Calculated properties

Calculations on AuScNI in R3m, rhombohedral (same cell size and shape as AuGaNI) with r²SCAN+D3(BJ) yield a nearest-neighbor distance averaged over all atoms of 2.541 Å and an average of the 3 shortest interatomic distances from the Sc site of 1.956 Å.